DFT results

Task: estimate the DFT-PBEsol result for AgCuNiSn (#11).
Answer: density of states within about 0.2 eV of the Fermi energy 0.402 states/eV per atom

Q: What does DFT (r2SCAN) give for Ca₃Ni₂Sn₄(010) (#12) (6.8 Å film)?
A: The density of states within about 0.2 eV of the Fermi energy is 0.561 states/eV per atom.

Q: What does hybrid DFT (HSE06) give for MnRu₂As(110) (#225) (6.3 Å film)?
A: The density of states within about 0.2 eV of the Fermi energy is 0.377 states/eV per atom, the spin polarisation of the electronic states near the Fermi level is 14.31 % and the max. atomic spin moment m_s is 4.217 μ_B.

Task: estimate the r²SCAN+rVV10 result for LaRuCo₂ (#160).
Answer: density of states within about 0.2 eV of the Fermi energy 0.867 states/eV per atom, mean magnitude of the group velocity on the Fermi surface 2.552 10⁵ m/s, spin polarisation of the electronic states near the Fermi level -18.64 % and max. atomic spin moment m_s 1.690 μ_B

Task: estimate the DFT (r2SCAN) result for LaMn₂GeSi(100) (#107) (6.0 Å film).
Answer: density of states within about 0.2 eV of the Fermi energy 0.648 states/eV per atom, spin polarisation of the electronic states near the Fermi level 34.24 % and max. atomic spin moment m_s 4.014 μ_B

Q: What does HSEsol give for a sheet of TaCoTe2 (P21/c) (2 layers)?
A: The density of states within about 0.2 eV of the Fermi energy is 0.149 states/eV per atom.

Q: What does vdW-DF-cx give for NiAl₂(100) (#71) (6.2 Å film)?
A: The density of states within about 0.2 eV of the Fermi energy is 0.396 states/eV per atom.

Q: What does BEEF-vdW give for a (100) slab of Cr₅Mn (about 13 Å thick ({100} on the underlying cubic axes)) (remark: doubtful)?
A: The density of states within about 0.2 eV of the Fermi energy is 0.901 states/eV per atom, the spin polarisation of the electronic states near the Fermi level is 15.74 % and the max. atomic spin moment m_s is 2.552 μ_B.

Task: estimate the DFT-PBEsol result for Sn₂SiGe₂ (#12).
Answer: density of states within about 0.2 eV of the Fermi energy 0.504 states/eV per atom

Task: estimate the hybrid DFT (HSE06) result for the (100) surface of LaRhPdGa2 (P4/nmm) (8.7 Å film).
Answer: density of states within about 0.2 eV of the Fermi energy 0.588 states/eV per atom

Task: estimate the hybrid DFT (HSE06) result for Pt₃In(0001) (#194) (6.9 Å film) (remark: doubtful).
Answer: density of states within about 0.2 eV of the Fermi energy 0.593 states/eV per atom

Q: What does vdW-DF-cx give for TiTa₄W₅ (#123)?
A: The density of states within about 0.2 eV of the Fermi energy is 0.903 states/eV per atom.

Task: estimate the DFT-PBEsol result for the (101̄0) surface of dizirconium silicide (Zr₂Si) (#189) (19.0 Å film).
Answer: density of states within about 0.2 eV of the Fermi energy 0.869 states/eV per atom

Q: What does hybrid DFT (HSE06) give for Sr₃RuC₄(010) (#12) (9.4 Å film)?
A: The density of states within about 0.2 eV of the Fermi energy is 0.293 states/eV per atom.

Q: What does WC give for the (101) surface of Mg4HfAg5 (P4/mmm) (6.3 Å film)?
A: The density of states within about 0.2 eV of the Fermi energy is 0.519 states/eV per atom.

Task: estimate the DFT (r2SCAN) result for ScNb₂B₆(101̄0) (#191) (4.6 Å film).
Answer: density of states within about 0.2 eV of the Fermi energy 0.448 states/eV per atom